RhSnSr (#129) was studied in PBEsol+DMFT, where its largest lasting moment of a d shell in the paramagnet equals 0.116 μB, its largest instantaneous moment of a d shell equals 1.123 μB and its mass enhancement of the quasiparticles equals 1.098. HfZrMo2Ge2 (I4mm) was studied in PBEsol+DMFT, where its largest lasting moment of a d shell in the paramagnet equals 0.125 μB, its largest instantaneous moment of a d shell equals 1.717 μB and its mass enhancement of the quasiparticles equals 1.067. Within PBEsol+DMFT, Ru$_2$Si$_4$TiV (#123) (constrained to the TiVNi$_2$Si$_4$ lattice) is found to have a largest lasting moment of a d shell in the paramagnet of 0.582 μB, a largest instantaneous moment of a d shell of 1.905 μB and a mass enhancement of the quasiparticles of 1.389. Within PBEsol+DMFT, SrRuP (P4/nmm) is found to have a largest lasting moment of a d shell in the paramagnet of 0.040 μB, a largest instantaneous moment of a d shell of 1.418 μB and a mass enhancement of the quasiparticles of 1.052. AuO$_2$Rh (#194) was studied in PBEsol+DMFT, where its largest lasting moment of a d shell in the paramagnet equals 0.000 μB and its largest instantaneous moment of a d shell equals 1.009 μB. Within PBEsol+DMFT, AuMoZr$_2$ (#123) is found to have a largest lasting moment of a d shell in the paramagnet of 0.103 μB, a largest instantaneous moment of a d shell of 1.704 μB and a mass enhancement of the quasiparticles of 1.040. Co$_2$Fe$_3$Pd (#10) was studied in PBEsol+DMFT, where its largest lasting moment of a d shell in the paramagnet equals 2.444 μB and its largest instantaneous moment of a d shell equals 2.695 μB. Within PBEsol+DMFT, AsGaNi$_6$ (#123) is found to have a largest lasting moment of a d shell in the paramagnet of 0.118 μB, a largest instantaneous moment of a d shell of 1.012 μB and a mass enhancement of the quasiparticles of 1.610. CN$_3$Nb$_3$V (#156) was studied in PBEsol+DMFT, where its largest lasting moment of a d shell in the paramagnet equals 0.192 μB, its largest instantaneous moment of a d shell equals 1.732 μB and its mass enhancement of the quasiparticles equals 1.157. Within PBEsol+DMFT, LaNi$_2$Si (#166) is found to have a largest lasting moment of a d shell in the paramagnet of 0.052 μB, a largest instantaneous moment of a d shell of 0.989 μB and a mass enhancement of the quasiparticles of 1.170. Within PBEsol+DMFT, Rh$_2$Ta$_5$ (#139) is found to have a largest lasting moment of a d shell in the paramagnet of 0.034 μB, a largest instantaneous moment of a d shell of 1.239 μB and a mass enhancement of the quasiparticles of 1.027. Within PBEsol+DMFT, LaFeIrSi2 (I-4m2) is found to have a largest lasting moment of a d shell in the paramagnet of 0.284 μB, a largest instantaneous moment of a d shell of 1.728 μB and a mass enhancement of the quasiparticles of 1.232. GaPt$_2$SrTi (#119) was studied in PBEsol+DMFT, where its largest lasting moment of a d shell in the paramagnet equals 0.310 μB, its largest instantaneous moment of a d shell equals 1.625 μB and its mass enhancement of the quasiparticles equals 1.147. Within PBEsol+DMFT, Ir$_2$LaTi$_2$ (#69) is found to have a largest lasting moment of a d shell in the paramagnet of 0.154 μB, a largest instantaneous moment of a d shell of 1.578 μB and a mass enhancement of the quasiparticles of 1.097. N$_4$ScTi$_3$ (#221) was studied in PBEsol+DMFT, where its largest lasting moment of a d shell in the paramagnet equals 0.095 μB, its largest instantaneous moment of a d shell equals 1.415 μB and its mass enhancement of the quasiparticles equals 1.169. Within PBEsol+DMFT, Nb$_2$ScSi (#123) (constrained to the ScNb$_2$Al lattice) is found to have a largest lasting moment of a d shell in the paramagnet of 0.127 μB, a largest instantaneous moment of a d shell of 1.732 μB and a mass enhancement of the quasiparticles of 1.099. AlC$_4$Hf$_2$Nb (#47) was studied in PBEsol+DMFT, where its largest lasting moment of a d shell in the paramagnet equals 0.034 μB, its largest instantaneous moment of a d shell equals 1.629 μB and its mass enhancement of the quasiparticles equals 1.011. TaNbAu (P4/nmm) (on the lattice of TaNbPd) was studied in PBEsol+DMFT, where its largest lasting moment of a d shell in the paramagnet equals 0.093 μB, its largest instantaneous moment of a d shell equals 1.713 μB and its mass enhancement of the quasiparticles equals 1.031. Within PBEsol+DMFT, CoRh$_3$Se$_8$ (#166) is found to have a largest lasting moment of a d shell in the paramagnet of 0.113 μB, a largest instantaneous moment of a d shell of 1.334 μB and a mass enhancement of the quasiparticles of 1.089. Within PBEsol+DMFT, ordered TiSb$_{0.5}$P$_{0.5}$ (#194) (constrained to the Zr$_2$SbP lattice) is found to have a largest lasting moment of a d shell in the paramagnet of 0.146 μB, a largest instantaneous moment of a d shell of 1.640 μB and a mass enhancement of the quasiparticles of 1.239. Within PBEsol+DMFT, ordered AlW$_{0.5}$Mo$_{0.5}$ (#99) is found to have a largest lasting moment of a d shell in the paramagnet of 0.049 μB, a largest instantaneous moment of a d shell of 1.713 μB and a mass enhancement of the quasiparticles of 1.038. Within PBEsol+DMFT, Heusler Co$_2$GaMn (-0.8% strain applied along the [110] axis) is found to have a largest lasting moment of a d shell in the paramagnet of 3.268 μB and a largest instantaneous moment of a d shell of 3.485 μB. Mn2CdZnO4 (I-42m) was studied in PBEsol+DMFT (remark: not the ground state), where its largest lasting moment of a d shell in the paramagnet equals 4.804 μB and its largest instantaneous moment of a d shell equals 4.824 μB. FeSi-type RuSi (-3% strain applied along the [001] axis) was studied in PBEsol+DMFT, where its largest lasting moment of a d shell in the paramagnet equals 0.068 μB and its largest instantaneous moment of a d shell equals 1.416 μB.